Computed values

PBEsol gives the band of the Hf-O stretch of OH bonded to Hf (one mode per cell) at the reacting site after the step O-HfCl3* + H2O → O-HfCl2(OH)* + HCl (earlier: HfCl4 binds at O-H and loses Cl as HCl) on α-cristobalite SiO2(101) with 4.9 single silanols per nm² (1.6 nm² cell) (remark: such values missed their lab check in r2SCAN+rVV10; the product may have lower forms; less sure, as it couples to atoms that were held) a harmonic frequency of 561 cm^-1.